{"formula": "HfZr3C2S2", "sg": "P3m1", "case": "Se substituting for S (next to 3 Hf and 3 Zr), 1 in 8", "xc": "BEEF-vdW", "density of states within about 0.4 eV of the Fermi energy [states/eV per atom]": 0.237}
{"formula": "Sc₆Al₂CN", "sg": "#225", "case": "neutral V_{Al}, periodic cell with 40 atoms", "xc": "HSE06", "density of states within about 0.4 eV of the Fermi energy [states/eV per atom]": 0.474}
{"formula": "Ti₃IrRh₂", "sg": "#123", "case": "Nb_{Ti} (next to 8 Rh and 4 Ti), 1 of 12 replaced", "xc": "v2-sregTM", "density of states within about 0.4 eV of the Fermi energy [states/eV per atom]": 0.961}
{"formula": "ZrAuAl₂", "sg": "#123", "xc": "v2-sregTM", "density of states within about 0.4 eV of the Fermi energy [states/eV per atom]": 0.402}
{"formula": "BaCuO2", "sg": "P4/mmm", "case": "Se substituting for O, 1 in 16", "xc": "r²SCAN", "density of states within about 0.4 eV of the Fermi energy [states/eV per atom]": 0.260}
{"formula": "Cr3Si-type Nb₃Pt", "case": "Cu_{Pt}, 1 of 8 replaced", "xc": "HSE06", "density of states within about 0.4 eV of the Fermi energy [states/eV per atom]": 0.787}
{"formula": "rock-salt InSe", "sg": "Fm-3m", "case": "Ca substituting for In, 1 in 16", "xc": "r²SCAN", "density of states within about 0.4 eV of the Fermi energy [states/eV per atom]": 0.401}
{"formula": "Ca₂HfTaN₄", "sg": "#10", "case": "neutral Nᵢ, periodic cell with 32 atoms", "xc": "r²SCAN", "density of states within about 0.4 eV of the Fermi energy [states/eV per atom]": 0.193}